Computed values

At the DD-PBE0 on HSE06 geometries level, the F–Ga complex (F_O–Ga_Zr) in monoclinic ZrO2 in P2_1/c (charge -1, spin 1/2, on the O site with 3 Zr at a mean 2.09 Å, about C1 symmetry, nucleus: Zr with 7 O at 2.03 to 2.30 Å, 3.44 Å from the atom with the most spin) (remark: this charge is never the stable one; the isotropic part lacks core polarization) shows a Zr-91 spin-dipolar hyperfine constant A_dip (A∥ = A_iso + 2A_dip) of 0.51 MHz.